Simulation summary

BaNi4Sb2 (space group R-3m) by r2SCAN => states at the Fermi level per eV per atom of its element (Ba 5d) 0.24, states at the Fermi level per eV per atom of its element (Ni 3d) 0.63, states at the Fermi level per eV per atom of its element (Sb 5s) 0.019, states at the Fermi level per eV per atom of its element (Sb 5p) 0.26
AgCHf3 (space group Cmcm) by r2SCAN => absorption of a small sphere in water (400 to 700 nm) 21 μm²/μm³, absorption of a small sphere in water (700 to 1350 nm) 5.5 μm²/μm³
Ce3W2N6 (space group I4/mmm) by r2SCAN => formation energy -1.3 eV/atom
Nb2NiRh (space group P4/mmm) by r2SCAN => mean Bader charge (Nb) 0.90 e, mean Bader charge (Ni) -0.65 e, mean Bader charge (Rh) -1.15 e